Crystal	Space group	Method	ΔH<sub>f</sub> [eV/atom]
YNiSi3	I4mm	DFT-r2SCAN	-0.6